RbNpS₂ (R3̄m, rhombohedral) was studied in r²SCAN+rVV10, where its average Bader volume of Rb equals 27.8 Å^3, its average Bader volume of Np equals 21.4 Å^3 and its average Bader volume of S equals 32.7 Å^3.